Computed values

At the r2SCAN+rVV10 level, a free-standing (011) film of 8 cation layers cut from polar orthorhombic (Pca21) HfO2 (polar axis c, with 1 × (O replaced by N on the positive face and O replaced by F on the negative face) per 37 Å² cell) (remark: not checked against measurements) shows an effective coordination number in cation layer 1 (counted from the polarization's positive face) of 5.2, an effective coordination number in cation layer 2 (counted from the polarization's positive face) of 6.6, an effective coordination number in cation layer 3 (counted from the polarization's positive face) of 6.8, an effective coordination number in cation layer 4 (counted from the polarization's positive face) of 6.7, an effective coordination number in cation layer 5 (counted from the polarization's positive face) of 6.8 and an effective coordination number in cation layer 6 (counted from the polarization's positive face) of 6.7.

According to r2SCAN+rVV10, a freestanding (100)-oriented ZrO2 thin film 2 cation layers thick, cut from the ferroelectric orthorhombic Pca2_1 phase (c as the polar axis, unpassivated) (remark: not checked against measurements; the film left that phase as it relaxed, and what it became depends on the search) has an effective coordination number in cation layer 1 (counted from the surface, mean of both faces) of 4.3.